According to r2SCAN, the Zr3Al2 (001) surface [P4_2/mnm, No. 136] (outermost layer Al, subsurface Zr and, on the other side, outermost layer 2 Zr, subsurface Al) has a mean surface energy of 1.92 J/m² and a mean tensile surface stress averaged over directions of 1.7 N/m.